DFT results

crystal  space group  system  theory  remark  result
ZrS  P4/nmm, #129  under biaxial strain of +2% in the (001) plane  HSE03  doubtful  average Fermi velocity 5.667 10⁵ m/s; strain-induced change in total energy 7.325 meV atom⁻¹
CuY2S3  P-3m1  -  GGA-PBEsol  -  D(E) averaged from about 0.2 eV below to about 0.2 eV above EF 0.245 states/eV per atom; intraband plasma frequency ωp (isotropic average) 3.389 eV; Drude plasma frequency for light polarized in the basal plane 4.066 eV; Drude plasma energy ħω_p along the c axis 1.183 eV; directionally averaged resistivity–mean free path product 25.38 10⁻¹⁶ Ω m²; ρλ figure of merit for basal-plane transport 17.60 10⁻¹⁶ Ω m²